Computed values

With r2SCAN+rVV10, we obtain for a neutral S atom on Si's site in clean Si(001)-2x1, Sb top layer (slab model with a 2.36 nm² lateral cell) (remark: includes a rearrangement of the surface) an average S–host bond length, third atomic layer, between dimer rows of 2.30 Å and a mean sulfur–host bond length in the third atomic layer under a dimer row of 2.28 Å.
With r2SCAN+rVV10, we obtain for a neutral S atom on Si's site in clean 2-layer Ge/Si(001)-2×1 (slab model with a 2.36 nm² lateral cell) (remark: includes a rearrangement of the surface; the dopant has lost some of that site's bonds) an average S–host bond length for S in the sixth atomic layer of 2.33 Å.